Calculations on an YSrSe2F(100) slab (P4/nmm) (4.1 Å slab) with HISS (remark: doubtful: it includes the strain energy of another functional's geometry) yield a surface energy γ of 0.52 J m⁻².

With HSE06, we obtain for a (11-20) slab of Ba-La-Au-Sn compound BaLaAu2Sn2 (P-3m1) (4.8 Å slab) (remark: doubtful: it includes the strain energy of another functional's geometry) a surface energy γ of 0.84 J m⁻².

With optB88-vdW, we obtain for a (100) slab of lead cadmium sulfide (Pb3CdS4) (Imm2) (8.1 Å slab) a surface energy γ of 0.36 J m⁻².

Calculations on the (100) surface of CaAg2SiSe4 (I222) (10.6 Å film) with HSE06 (remark: doubtful: the cells may differ in a second way, such as a distortion that only some of them made, so their differences needn't come from the stated change) yield a surface energy γ of 0.27 J m⁻².

Calculations on a Sr2GeO4(010) slab (Fddd) (7.8 Å slab) with HSE06 yield a surface energy γ of 1.00 J m⁻².

With HISS, we obtain for a Sc4Te4Se(110) slab (C2/m) (3.8 Å slab) (remark: doubtful: it includes the strain energy of another functional's geometry) a surface energy γ of 0.61 J m⁻².

With r2SCAN+SOC, we obtain for the (100) surface of LaZr2Ga2 (I4/mmm) (6.4 Å film) (remark: doubtful: it includes the strain energy of another functional's geometry) a surface energy γ of 1.51 J m⁻².

With BEEF-vdW, we obtain for a (100) slab of Pt-Cu-Sn compound Pt4CuSn (C2/m) (4.4 Å slab) (remark: doubtful: it includes the strain energy of another functional's geometry) a surface energy γ of 1.17 J m⁻².

Calculations on a (101) slab of Pt-Ag compound Pt2Ag3 (I4/mmm) (11.0 Å slab) with r2SCAN+SOC (remark: doubtful: it includes the strain energy of another functional's geometry) yield a surface energy γ of 1.31 J m⁻².

Calculations on the (100) surface of Rb2AsOF5 (I4mm) (11.8 Å film) with PBEsol+D3(BJ) (remark: doubtful: it includes the strain energy of another functional's geometry) yield a surface energy γ of 0.31 J m⁻².

Calculations on a (100) slab of yttrium cobalt phosphide (YCo2P2) (P4/nmm) (3.9 Å slab) with PBEsol yield a surface energy γ of 1.64 J m⁻².

With TM, we obtain for the (110) surface of LaAgZn2 (Fm-3m) (7.2 Å film) (remark: doubtful: it includes the strain energy of another functional's geometry) a surface energy γ of 1.15 J m⁻².